Calculated properties

crystal, space group, theory, theoretical band gap [eV]
monoclinic CuF2, P21/c, HSE06, 4.66